{"compound": "Cu2AuAl", "space_group": "Fm-3m", "system": "at a pressure of 7.5 GPa", "method": "PET-OMat-S (machine-learned potential)", "atomic volume [Å³ per atom]": 13.4}
{"compound": "K3Cl2Br", "space_group": "P-3m1", "method": "DFT (PBE)", "atomic volume [Å³ per atom]": 29.9}
{"compound": "Pb3ZrNb2O9", "space_group": "Pmm2", "method": "SevenNet-l3i5 (machine-learned potential)", "atomic volume [Å³ per atom]": 14.4}
{"compound": "NaSbO2", "space_group": "P4mm", "method": "DFT (PBEsol)", "remark": "doubtful", "static dielectric constant κ": 18.4}
{"compound": "Rb2Se3", "space_group": "Cmc21", "method": "RPBE", "conduction-band effective mass [m₀]": 0.49}
{"compound": "In2GaP2Sb", "space_group": "P3m1", "method": "DFT-LDA", "bulk modulus [GPa]": 65}
{"compound": "ScGaGeSiO7", "space_group": "P1", "system": "biaxially strained by -1% in the (001) plane", "method": "DFT (PBEsol)", "atomic volume [Å³ per atom]": 11.2}
{"compound": "Na2BiSbO6", "space_group": "R3", "method": "DFT (PBE)", "formation enthalpy [eV atom⁻¹]": -1.32}
{"compound": "In2Al4N5P", "space_group": "P3m1", "method": "PET-MAD-S 1.6 (machine-learned potential)", "shear modulus (VRH average) [GPa]": 60.09, "Hill-averaged Young's modulus [GPa]": 159.4, "C11 [GPa]": 239.6, "C12 [GPa]": 103.1, "C13 [GPa]": 99.05, "C33 [GPa]": 300.1}
{"compound": "GaB2P3", "space_group": "I-4m2", "method": "DFT (PBE)", "formation enthalpy [eV atom⁻¹]": -0.23}
{"compound": "TiF2Cl2", "space_group": "Cmmm", "system": "biaxially strained by -1% in the (010) plane", "method": "r2SCAN meta-GGA", "remark": "doubtful", "directionally averaged hole effective mass (harmonic mean) [m₀]": 1.483}
{"compound": "Ir3Pb", "space_group": "Pm-3m", "method": "AM05", "atomic volume [Å³ per atom]": 15.9}
{"compound": "ordered Sr0.5Ca0.5ZrO3", "space_group": "P4/mmm", "method": "rigid-ion Morse (force field)", "C44 [GPa]": 65.51, "Poisson's ratio (Hill)": 0.272, "polycrystalline longitudinal sound velocity [km s⁻¹]": 8.148, "speed of sound (shear waves, polycrystal) [km s⁻¹]": 4.559, "Debye temperature from elastic wave velocities [K]": 623.8}
{"compound": "ordered ZnS0.25Se0.75", "space_group": "Pm", "method": "DFT (PBEsol)", "remark": "doubtful: it relaxed to a cell whose proportions differ from the given one's by over 8%", "computed band gap [eV]": 1.32}
{"compound": "ordered AlP0.75As0.25", "space_group": "Amm2", "method": "WC", "remark": "doubtful: it includes the strain energy of another functional's geometry", "formation enthalpy [eV atom⁻¹]": -0.55}
{"compound": "aluminum diboride", "space_group": "P6/mmm", "method": "r2SCAN meta-GGA", "atomic volume [Å³ per atom]": 8.4}